Simulation summary

O vacancy in the vicinity of the a-InGa3Zn2O8/a-HfO2 interface (2.6 Å into the amorphous InGa3Zn2O8 from interface 2, at a site bonded to 1 Ga + 1 In + 1 Zn) was studied in TASK (remark: one site in one model; the glass itself may hold the carrier; not converged with the cell's size; a lower structure may be missing; the same calculation in HSE06 missed its lab check), where its E(+2/0) − E_V, with E_V of amorphous InGa3Zn2O8 equals 2.15 eV.
the gas-phase dissociative ionization e⁻ + TaF5(NHMe2) → TaF5 + HNMe2⁺ + 2 e⁻ was studied in r²SCAN-D4//ωB97X-D3(BJ) (remark: not checked against measurements), where its thermochemical threshold at 0 K equals 9.41 eV.
An N atom (bonded to 5 Ta at 2.17 to 2.38 Å; in the electrode's outer plane) in a stack of monoclinic HfO2(001) between TaN(001) electrodes was studied in PBEsol ΔSCF on r²SCAN geometries (remark: atoms' shifts narrowly missed their lab check; one small model of the interface; the stack has a lower, rebuilt form), where its N 1s core-level binding energy referenced to E_F and calibrated against one experimental peak equals 397.67 eV, its N 1s core-level shift relative to the mean binding energy inside the electrode equals -0.34 eV, its ΔE_B(N 1s, initial state) relative to the electrode interior mean equals -0.35 eV and its total minus initial-state N 1s core-level shift, both referenced to the mean line inside the electrode equals 0.01 eV.
Within r²SCAN+rVV10, α-In2Se3-like monolayer In2S3 (uniform polarization reversal at fixed lattice, starting with the fourfold metal below and sixfold above, s is the path length over all atoms) (remark: not checked against measurements) is found to have a height of the middle anion above the metals' mean at s = 5.43 Å of -0.38 Å.
An In atom (neighbours O at 2.06, 2.07 and 2.07 Å; nearest metal Ga at 3.05 Å; 1.63 Å from the defect) with the most spin in its sphere at an O vacancy (charge +1; the missing O was bonded to 2 In and 1 Ga; nearest metals In at 1.6 Å, Ga at 1.9 Å, Zn at 2.5 Å, In at 2.8 Å and Ga at 3.0 Å) in a-InGaZnO4 at a low density of 4.75 g/cm³ was studied in LAK on r²SCAN geometries (remark: not checked against measurements; a learned potential made the glass; the isotropic part lacks core polarization; this form is never the stable one in HSE06), where its isotropic ¹¹⁵In HFCC equals 1823 MHz, its smallest-magnitude principal value of the ¹¹⁵In hyperfine tensor equals 1728 MHz, its ¹¹⁵In hyperfine coupling tensor principal component (intermediate in magnitude) equals 1735 MHz and its largest-magnitude principal value of the ¹¹⁵In hyperfine tensor equals 2006 MHz.
Within DFT-r2SCAN, H interstitial at the (0001) I2 stacking fault in hexagonal zirconium (#194) is found to have a shortest interatomic distance from H at its lowest-energy position in the fault of 2.03 Å, a nearest-neighbor distance of H far from the fault of 2.016 Å and a relaxation volume far from the fault of 3.6 Å3.
F hopping between interstitial positions in cubic tantalum carbide (#225) (at rest F takes a site of C and pushes that atom out) was studied in PBEsol + harmonic transition-state theory on rescaled r²SCAN geometries and vibrations (remark: not checked against measurements; one saddle of the network is mostly a move of host atoms, with an assumed prefactor; most of the impurity would be trapped at vacancies, so a measured diffusivity would be lower), where its base-10 logarithm of the diffusivity D (m²/s) at 100 °C equals -25.8, its base-10 logarithm of the diffusivity D (m²/s) at 400 °C equals -17.9, its base-10 logarithm of the diffusivity D (m²/s) at 800 °C equals -14.2, its apparent activation energy of the diffusion coefficient at 400 °C equals 1.31 eV and its common logarithm of the diffusion frequency factor D₀ in m²/s at 400 °C equals -8.1.
the gas-phase dissociative electron attachment e⁻ + Pt(MeCp)Me2 → Pt(MeCp)Me⁻ (rearranged) + CH3 was studied in B2GP-PLYP-D3(BJ)//ωB97X-D3(BJ) (remark: not checked against measurements), where its thermochemical threshold at 0 K equals 1.09 eV.
Within PBEsol on HSE06 geometries, the complex formed by a vacant Ga site and a F interstitial defect in gallium nitride (charge +1, spin 3/2, about C3v symmetry, nucleus: Ga with 4 N at 1.93 to 1.94 Å, 1.93 Å from the atom with the most spin, mean of 3 alike) (remark: a state with opposed spins is lower; the ground state is unsure) is found to have a ⁶⁹Ga quadrupole coupling constant of 9.29 MHz and a N↑ − N↓ in the atom's Voronoi cell of 0.002 electrons.
F at the S position in molybdenite (molybdenum disulphide) (#194) (2H polytype, at the measured lattice, charge +1, atom: S with 3 Mo at 2.38 to 2.41 Å, 4.2 Å from the defect) was studied in PBEsol ΔSCF on r²SCAN geometries (remark: such values missed their lab check, which had only other elements), where its S 2p core-level shift relative to the perfect crystal equals 0.48 eV.
Within ωB97X-D3(BJ), gaseous HfCl2Br2⁺ (doublet, cation of: dibromodichlorohafnium) is found to have a ZPE correction of 0.109 eV, a lowest normal-mode frequency (harmonic) of 52 cm⁻¹ and a highest harmonic frequency ω_max of 447 cm⁻¹.
The reaction Si-O + HF → Si-F + H-O of one molecule with one Si-O bond in normal-density amorphous SiO2 generated by bond switching (at one 1.63 Å bond picked as typical, with the attacked Si bonded to 4 O, and the leaving O to 2 Si at an angle of 130° to the bond, before the molecule comes) was studied in r²SCAN+rVV10 (remark: the glass is a bond-switching model), where its net atomic charge on the attacked Si (Bader) equals 3.27 e and its q_Bader(leaving O) equals -1.63 e.
wurtzite GaN with Zn on 12.5% of the cation sites and Si on 12.5% of the cation sites (stress-free, one quasi-random Ga36Zn6Si6N48 cell) was studied in r²SCAN+rVV10, where its volume/cation equals 22.18 Å3, its c/a ratio equals 1.630 and its average internal structural parameter u equals 0.3765.
Within PBEsol ΔSCF on r²SCAN+rVV10 geometries, a C atom (in C2H4O; bonded to H, O and C, and to Si of the surface) of reacted MeCHO (inserted into a surface Si-Si bond) on Si(100)-(2×1), with one Cl on each dimer atom (coverage 0.85 per nm²) (remark: not checked against measurements; other products may be lower) is found to have a core-level C 1s binding-energy shift (relative to C bonded to H, O and C in gaseous MeCHO) of -3.10 eV.
Within r²SCAN + one-dimensional multiphonon theory with HSE06 coupling, interstitial Ir in β-Si3N4 (P63/m) (net spin 2 μB at charge +1 and 1 μB at charge 0) (remark: from an extrapolated curve; depends on where the coupling is taken; such values missed their lab check badly, and real capture can be far faster) is found to have a direct NMP hole capture cross section, 300 K, charge state 0 of 2.4e-16 cm².
Within ωB97X-D3(BJ), the gas-phase protolysis Ir(Me-amd)(CO)2 + N2H4 → Ir(NH2NH)(CO)2 + HMe-amd (HMe-amd: N,N'-dimethylacetamidine, Me-amd: N,N'-dimethylacetamidinate) is found to have a length of the first reactant's iridium–nitrogen bond undergoing reaction of 2.08 Å, a Mayer's bond order for the reacting iridium-nitrogen bond in the first-listed reactant of 1.02, a q(Ir) (Hirshfeld, reactant 1) of 0.06 e, a H–N bond length (reacting bond, second reactant) of 1.02 Å and a Mayer bond order of the reacting H-N bond in the second reactant of 0.99.
Within harmonic transition-state theory on rev-vdW-DF2, decomposition of adsorbed CHCHCCH to adsorbed CHCHC and adsorbed CH on the Rh(211) surface (remark: this method missed its lab check on barriers) is found to have a log10 of the forward rate constant in s⁻¹ at 200 °C of 6.2, a log10 of the forward rate constant in s⁻¹ at 300 °C of 7.3, a log10 of the forward rate constant in s⁻¹ at 400 °C of 8.2 and a log10(k_rev/s⁻¹) at 300 °C, per site at unit coverages of 1.8.
Within HISS, interstitial H at the interface between SiO2 and Si0.75Ge0.25(001) strained to the Si lattice (6.8 Å into the Si0.75Ge0.25 from interface 2, bonded to 1 Ge + 1 Si at charge +1, bonded to 1 Si at charge -1, Fermi level at the VBM of Si0.75Ge0.25, against H2 molecules) (remark: one site in one model; its depth differs with its charge; not checked against measurements) is found to have a defect formation energy in charge state -1 of 2.42 eV.
A C interstitial defect in cubic vanadium (#229) (most stable site, C next to 6 V) was studied in DFT-r2SCAN (remark: run without spin, though r2SCAN would give the crystal moments), where its partial charge on carbon from Bader analysis equals -1.86 e and its C Bader volume equals 10.4 Å3.
the aqueous conversion of [Ga(C2H8N2)2(H2O)2]³⁺ (octahedral, singlet, ligand bound by 4 amine N) to [Ga(C2H8N2)(C2H9N2)(OH)(H2O)]³⁺ (trigonal bipyramidal, singlet, ligand bound by 3 amine N, protonated at amine N) (balanced by liquid water; ligand, in any protonation state: ethylenediamine) was studied in PBE0-D3(BJ)/SMD//B3LYP-D4 with no outer waters (remark: not checked against measurements), where its standard Gibbs energy difference (products − reactants) at 25 °C equals 16.4 kJ/mol.
The reaction Si (second layer) + Ge (top layer) → Si (top layer) + Ge (second layer) (direct exchange between the top two layers; the two bonded atoms swap places directly, with no adatom or vacancy to help) on clean Si(001)-(2×1) with its surface layer replaced by Ge (2.36 nm² cell) was studied in r²SCAN+rVV10 (remark: not checked against measurements), where its E_rxn equals 0.34 eV and its ΔE to the best-site product found equals 0.19 eV.
Within r²SCAN+rVV10, anatase-type TiO2 with Ti-site co-doping by 1 In and 1 Sb per 8 formula units (lowest arrangement found, stress-free, space group P1) (remark: not checked against measurements) is found to have a maximum oxygen offset with respect to its site in the ideal structure of 0.20 Å.
The reaction [C5H7O2]* + Mo(NtBu)2(NMe2)2 → NMe2* + [C5H7O2]Mo(NtBu)2(NMe2) (Mo(NtBu)2(NMe2)2 = bis(tert-butylimido)bis(dimethylamido)molybdenum) at a full inhibitor layer of acetylacetone (enol) (bound by Hacac + OH* → C5H7O2* + H2O; 3.6 per nm²) on amorphous Al2O3 with 7.2 OH/nm² (1.11 nm² cell, gas at 10 Pa) was studied in transition-state theory on HSE06-D3(BJ)//r²SCAN+rVV10 (remark: not checked against measurements; a lower path may exist; crowded by its periodic images; from a constrained structure, not a true saddle; one patch of a glass that a learned potential made; the final products' energy is unknown; the slab has a lower form; with estimated vibrations), where its log10 of the net rate per site in s⁻¹ at 150 °C, ignoring competing reactions equals -74.4, its log10 of the net rate per site in s⁻¹ at 250 °C, ignoring competing reactions equals -61.3 and its log10 of the net rate per site in s⁻¹ at 350 °C, ignoring competing reactions equals -52.3.
the gas-phase oxygen transfer RhCl(CO)2 + N2O → RhOCl(CO)2 + N2 was studied in ωB97X-D3(BJ), where its q(Rh) (Hirshfeld, reactant 1) equals 0.27 e, its N–O bond length (reacting bond, second reactant) equals 1.18 Å, its Mayer bond order of the reacting N-O bond in the second reactant equals 1.74 and its partial atomic charge (Hirshfeld) on the reacting nitrogen of the second reactant equals 0.22 e.
BuSH adsorbed on TiN(111), with a full layer of O in the places of the next N (coverage 1.08 per nm², intact) was studied in vdW-DF2 (remark: not checked against measurements; the slab relaxes otherwise than in r2SCAN+rVV10; an idealized termination), where its E_slab+ads − E_slab − E_ads,free equals -1.12 eV.
a regular Al-O bond near the interface of amorphous Al2O3 on amorphous In3GaZn2O8 (0.0 Å into the amorphous Al2O3 from interface 1, total charge 0, reaction: among the atoms of Al-O + HF, a step that breaks Zn-O, Zn-O, O-H, O-Al and Al-O and forms Ga-O, Zn-O, Zn-O, Zn-O, O-H and Al-O) was studied in DFT-HSE06 (remark: one path at one site in one model; a more direct path may be much lower; may include a change elsewhere in the stack; not checked against measurements), where its forward barrier height equals 0.62 eV and its backward barrier equals 0.82 eV.
the isolated neutral Li–N diatomic system (lowest electronic state found, relative to the separate atoms) was studied in scalar-relativistic CCSD(T) (remark: not checked against measurements), where its pair interaction energy at an interatomic distance of 0.25 Å equals 368.6 eV, its pair interaction energy at an interatomic distance of 0.3 Å equals 243.4 eV, its pair interaction energy at an interatomic distance of 0.35 Å equals 165.5 eV, its pair interaction energy at an interatomic distance of 0.4 Å equals 115.6 eV, its pair interaction energy at an interatomic distance of 0.45 Å equals 82.87 eV and its pair interaction energy at an interatomic distance of 0.5 Å equals 61.03 eV.
An O atom (bonded to 2 In and 2 Zn at 1.96 to 2.23 Å) in amorphous 3:1:2 indium-gallium-zinc oxide (defect-free, quenched sample 3) was studied in r²SCAN with semicore states (remark: such values missed their lab check; a learned potential made the glass), where its electric quadrupole coupling constant C_Q of the O-17 nucleus equals -2.10 MHz.
One Kr atom in HfO2 glass (at one cell's bottleneck, in a ring of 5 Hf and 5 O atoms, centred 0.69 Å from the nearest atom of the undisturbed glass, closest contact Kr to Hf 2.53 Å) was studied in PBE0-D3(BJ) on r²SCAN+rVV10 geometries (remark: not checked against measurements; a learned potential made the glass; bonds of the glass change; a lower path may be missing), where its gas permeation barrier, taken as the maximum insertion energy along the easiest path through the glass with respect to the free gas equals 6.43 eV and its diffusion energy barrier ΔE_diff (top of the easiest pathway through the glass, with the lowest-energy site as zero) equals 5.17 eV.
Within a collision-limit estimate on ωB97M-V//PBE0-D3(BJ), the gas-phase reaction MoF4Cl → MoF4 + Cl (remark: not checked against measurements) is found to have an upper-limit estimate of log10(k_∞ / s⁻¹) at T = 200 °C of -11.0, an upper-limit estimate of log10(k_∞ / s⁻¹) at T = 300 °C of -6.2 and an upper-limit estimate of log10(k_∞ / s⁻¹) at T = 400 °C of -2.8.
Within RPBE//rev-vdW-DF2, cyclo[CH(SiI)CHCHCHCH] adsorbed on Si-terminated hexagonal MoSi2(10-11) (remark: the same calculation in rev-vdW-DF2 missed its lab check) is found to have a formation energy relative to HI(g), SiH4(g), CH4(g) and H2(g) of 5.30 eV.
Within RPBE, Al solute atom at the Σ3 (111) symmetric tilt grain boundary about [1-10] in fcc Cu (one solute atom per 0.66 nm²) (remark: only its sign in r2SCAN was checked against measurements) is found to have a Rice-Wang change in work of separation per solute atom, solute at its most stable site on either fracture surface (negative if embrittling) of -0.04 eV.